YbHg (space group Pm-3m), (110) surface, 15.6 Å film / HISS / calculated VBM–CBM gap: 0.00 eV
(010)-oriented Ca2CrNbO6 surface (space group P2_1/c, monoclinic), slab thickness = 5.5 Å / HSE06 (remark: not the ground state) / calculated VBM–CBM gap: 3.29 eV
Cd2SnGeAs4 (space group C2, monoclinic) / HSE06 / calculated VBM–CBM gap: 0.37 eV
GaAlGe (space group F-43m), (110) surface, 4.4 Å film / GGA-PBEsol / calculated VBM–CBM gap: 0.00 eV
(11-20)-oriented Ti2PtCuAl2 surface (space group P-6m2, hexagonal), slab thickness = 8.7 Å / HSE06 / calculated VBM–CBM gap: 0.00 eV
Li6LaCeBi4 (space group C2/m, monoclinic) / HSE06 (remark: doubtful) / calculated VBM–CBM gap: 0.25 eV
Al4Se4TeS (space group Pmm2) / GW (G0W0 from r2SCAN) / calculated VBM–CBM gap: 3.83 eV
(110)-oriented HfZrCoNi surface (space group Amm2, orthorhombic), slab thickness = 7.6 Å / HSE06 / calculated VBM–CBM gap: 0.00 eV
(100)-oriented Al3B2As5 surface (space group Imm2, orthorhombic), slab thickness = 7.4 Å / LDA / calculated VBM–CBM gap: 0.42 eV
Sc3Ir2Co (space group Cmmm), (010) surface, 20.1 Å film / HSE06 / calculated VBM–CBM gap: 0.00 eV
Co2AlSi2 (space group C2/m, monoclinic) / mBEEF / calculated VBM–CBM gap: 0.00 eV
TiAlN (space group I-4m2), (100) surface, 8.3 Å film / HSEsol / calculated VBM–CBM gap: 0.00 eV